PET-OMat-S (machine-learned potential) run on Fe3Ni5Zn2 (space group #123) finished: VRH shear modulus G = 73.63 GPa, Young's modulus E in the Hill approximation = 191.7 GPa, C11 = 265.7 GPa, C12 = 69.06 GPa, C13 = 140.3 GPa, C33 = 226.3 GPa
PET-OMAD-S (machine-learned potential) run on Mo2S4SeTeW, two-dimensional structure, +1.5% in-plane biaxial strain finished: E_strained − E_unstrained = 6.054 meV atom⁻¹, mean normal membrane stress (tension positive) = 2.115 N/m